C, F on a lattice site in a sheet, 1-in-32 replacement by DFT (PBEsol) => cell length a 2.422 Å, z_max − z_min of the atomic positions 1.991 Å, mean dopant-site bond length (CN = 3) 2.019 Å, relative change in area per atom -2.197 %
α-Zr (space group P63/mmc) by DFT (PBE) => cell length a 3.230 Å, unit-cell edge length c 5.177 Å [lab value: a = 3.23, c = 5.14 Å (hcp, 298 K)]
Sn4Se5S3 (space group Cm), sheet, 1 layer by HSE06@PBE (remark: doubtful) => IP 6.57 eV
In2AlP2As (space group P3m1) by HSEsol => calculated lowest direct band-gap energy E_dir 1.436 eV
ZnSnSb2 (110) surface (space group I-42d), 9.0 Å slab by DFT (r2SCAN) => IP 4.74 eV
TaNbC2 (space group P-6m2), neutral Ta interstitial, 32-atom cell, chemical potentials of the pure elements by DFT (PBEsol) => formation enthalpy 4.64 eV
bcc In (111) surface, 5.5 Å slab by DFT-LDA => vacuum work function 4.36 eV [lab value: In (phase not stated): work function 4.12 eV (polycrystal or average over low-index faces)]
GaAs (space group R-3m), (0001) surface, 13.3 Å film by rSCAN => calculated energy band gap 0.00 eV [lab value: GaAs (phase not stated): band gap 1.42 eV (approximate, undoped)]
YVRu2 (space group P4/mmm) by DFT (PBEsol) => cell length a 3.082 Å, unit-cell edge length c 6.695 Å, mass density 8.929 g/cm^3, average distance from each atom to its closest neighbor 2.671 Å, shortest interatomic distance 2.585 Å
Cd4ZnTe5 (100) surface (space group Imm2), 9.2 Å slab by MACE-MPA-0 (machine-learned potential) => surface energy 0.16 J/m^2
t-HfO2 (100) surface, 7.1 Å slab by DFT (r2SCAN) => surface energy 1.26 J/m^2
Cd5HgS6 (space group P3m1), neutral Hg-on-Cd antisite defect (site 3 of 5), 36-atom cell, chemical potentials of the pure elements by DFT (PBEsol) => formation enthalpy 0.92 eV
AgCu2Sn, slab model of the (100) surface, thickness t ≈ 9 Å (ordered-cell indices) by DFT (r2SCAN) => vacuum work function 4.53 eV
Au3Zn (111) surface (space group Pm-3m), 7.0 Å slab by DFT-LDA (remark: doubtful: the k-mesh, or the interpolation on it, may be too coarse) => average DOS within approximately ±0.2 eV of the Fermi level 0.264 states/eV per atom
Al4PAs2Sb (space group P3m1) by PET-MAD-S 1.6 (machine-learned potential) (remark: without LO-TO splitting) => highest Γ-point phonon frequency 423 1/cm
GeTiO4 (100) surface (space group P-421m), 9.1 Å slab by rSCAN => IP 8.32 eV
Hg3S2Te (11-20) surface (space group P3m1), 4.3 Å slab by DFT-LDA => electron affinity (EA) 4.29 eV
Cs4Mg2SbAsI2 (space group P1) by AM05 => calculated energy band gap 1.30 eV
MgZnCl4, freestanding sheet by MACE-MPA-0 (machine-learned potential) => highest Γ-point phonon frequency of the simulation cell 328.0 1/cm
NbSi3C4 (11-20) surface (space group R3m), 7.8 Å slab by r²SCAN+rVV10 => vacuum work function 4.37 eV
Al3InN2As2 (space group P3m1) by LAK => calculated energy band gap 0.00 eV
2H-WTe2, freestanding sheet, 4-layer slab by HSE06@PBE => calculated lowest direct band-gap energy E_dir 1.539 eV
B2 CoAl (space group Pm-3m), (110) surface, 6.0 Å film by DFT-LDA => surface energy 2.58 J/m^2
Pd3Zn (0001) surface (space group P63/mmc), 9.0 Å slab by PET-MAD-S 1.6 (machine-learned potential) => surface energy 1.42 J/m^2
MoSeTe (space group P63mc), freestanding sheet, 3-layer slab by PBE+D3(BJ) (remark: doubtful) => electron affinity (EA) 5.26 eV
InSb by PBE+D3 => ΔE_f -0.13 eV atom⁻¹ [lab value: formation enthalpy -30.5 kJ/mol, or -0.158 eV/atom (298.15 K)]
chalcopyrite AgGaS2 (space group I-42d), (110) surface, 6.1 Å film by DFT (PBEsol) => IP 6.03 eV
TiRuIrAl (space group Cmm2), neutral Ir-on-Ti antisite defect, 32-atom supercell at +3.6% (110) epitaxial strain by DFT (PBEsol) => avg. 1NN radial relaxation around the defect (+ outward, − inward) -0.002 Å, largest displacement magnitude among host-lattice atoms 0.147 Å
α-PbO2-type SnO2 (010) surface (space group Pbcn), 8.7 Å slab by rigid-ion Morse (force field) => surface energy 1.94 J/m^2
RuFe2 (space group Fmmm), (001) surface, 18.7 Å film by DFT (PBE) => net magnetic moment μ 1.95 μ_B/atom
W7Mo (space group P-4m2) by DFT-LDA => average DOS within approximately ±0.4 eV of the Fermi level 0.461 states/eV per atom
GeSi9 (space group Imm2), neutral Si vacancy (site 3 of 5), 30-atom cell by AM05 => calculated gap between the highest occupied and lowest unoccupied levels 0.000 eV